Computed values

zinc-blende BeTe(110) deposited on cubic GaAs(110) | r²SCAN+rVV10 with dielectric-dependent hybrid r²SCAN band edges | valence offset (film less substrate) -0.40 eV
Au$_3$In on a 6H-SiC(0001) substrate | r²SCAN with HSE06 band edges (remark: this method failed its lab check) | electron barrier 1.36 eV | hole barrier 1.55 eV
Ca$_2$Sc$_2$O$_5$/GaN gate stack | r²SCAN with hybrid band edges (remark: a learned potential made the glass) | hole barrier 1.00 eV
Cd(0001) on top of YB$_6$(111) | r²SCAN+rVV10 | work of separation 0.79 J/m² | work of adhesion (at most twice the metal's surface energy) 0.79 J/m² | contact angle 43 degrees | spacing 2.41 Å
In$_{0.9375}$Al$_{0.0625}$As$_{0.125}$P$_{0.875}$/In$_{0.4375}$Ga$_{0.5625}$As$_{0.75}$P$_{0.25}$ on a (110) InP substrate | HSE06 + SOC | electron barrier from the first layer into the second -0.256 eV | hole barrier from the first layer into the second -0.364 eV | calculated first layer's gap 1.359 eV | calculated second layer's gap 0.739 eV
F-43m ZnTe(110) on F-43m GaSb(110) | r²SCAN+rVV10 | work of separation 1.07 J/m² | shortest distance across 2.60 Å | interface dipole 0.03 eV
Al$_{0.5}$Ga$_{0.5}$O$_{1.29}$N$_{0.14}$/Si gate stack | dielectric-dependent PBE0 (remark: a learned potential made the glass; this method failed its lab check) | calculated insulator gap 5.318 eV
InSe/ZrNI vdW heterojunction | r²SCAN+rVV10 with HSE06 band edges (remark: this method failed a lab check: barrier for holes) | hole barrier from the lower sheet into the upper 1.049 eV
hexagonal AlN(10$\bar{1}$0)/bcc W(100) junction | r²SCAN+rVV10 (remark: this method missed its lab check) | static permittivity of the film's bulk crystal along the normal 7.74 | electronic permittivity of the film's bulk crystal along the normal 4.19
PdCu on a CdZnTe$_2$(001) substrate | r²SCAN with HSE06 band edges (remark: this method failed its lab check) | electron barrier 0.70 eV | hole barrier 0.78 eV
crystalline Zr$_3$VN$_4$/ZrO$_2$ interface, interfacial oxygen 7 nm⁻² | DFT (r2SCAN) (remark: a learned potential made the glass; this method failed its lab check) | effective work function 4.135 eV
AlPb/ZrO$_2$ interface | r²SCAN with HSE06 band edges (remark: a learned potential made the glass; doubtful) | hole barrier 4.169 eV
orthorhombic ZnGeN$_2$(010) deposited on orthorhombic Y$_3$TaO$_7$(010) | r²SCAN+rVV10 with HSE06 band edges | valence offset (film less substrate) 0.58 eV | conduction offset (film less substrate) -1.22 eV
LaSi on a BeTe(110) substrate | r²SCAN with HSE06 band edges (remark: this method failed a lab check: a barrier's change between two contacts on one III–V crystal; this method failed a lab check: a barrier's change between two nitrides or other such compounds on Si or Ge) | electron barrier 1.52 eV | hole barrier 0.89 eV
C15 ZrW$_2$(110)/hexagonal CrSi$_2$(10$\bar{1}$0) junction | r²SCAN+rVV10 | shortest distance across 2.43 Å
L-Mg$_2$NF(001) deposited on tetragonal BaTiO$_3$(100) | r²SCAN+rVV10 with HSE06 band edges | valence offset (film less substrate) 0.86 eV | conduction offset (film less substrate) 1.24 eV
MoSeTe/GaS vdW heterojunction | HSE06 with r²SCAN's spin-orbit shift | calculated lower sheet's gap 3.297 eV | calculated upper sheet's gap 1.592 eV
tetragonal Nb$_4$N$_5$(100)/zircon-type YVO$_4$(100) junction | r²SCAN+rVV10 | shortest distance across 1.94 Å | interface dipole -1.22 eV
SiGe (Ge fraction 0.15625)/SiSn (Sn fraction 0.03125) on a (001) Si substrate | HSE06 + SOC | electron barrier from the first layer into the second -0.054 eV | hole barrier from the first layer into the second 0.023 eV | calculated first layer's gap 1.001 eV | calculated second layer's gap 0.971 eV
PdGa5 on ZnSe(001) | r²SCAN with HSE06 band edges (remark: this method failed its lab check) | electron barrier 0.87 eV | hole barrier 1.43 eV
Ba$_{0.5}$Pb$_{0.5}$Hf$_{0.75}$Sn$_{0.25}$O$_3$/Sr$_{0.5}$Ca$_{0.5}$ZrO$_3$ on a (001) Ba$_{0.5}$Pb$_{0.5}$Hf$_{0.75}$Sn$_{0.25}$O$_3$ substrate | a dielectric-dependent hybrid + SOC | hole barrier from the first layer into the second 0.646 eV | calculated first layer's gap 4.521 eV | calculated second layer's gap 5.932 eV
ScIn3 on AlGaSb2(110) | DFT (r2SCAN) | interface energy 0.23 J/m²
hexagonal BaAgP(10$\bar{1}$0)/stannite Cu$_2$CdGeTe$_4$(001) junction | r²SCAN+rVV10 | work of separation 0.79 J/m² | shortest distance across 2.27 Å | interface dipole -1.14 eV
β-Ta$_2$N(10$\bar{1}$0)/orthorhombic Ca$_2$Ga$_2$O$_5$(010) junction | r²SCAN+rVV10 | shortest distance across 1.95 Å | interface dipole 0.61 eV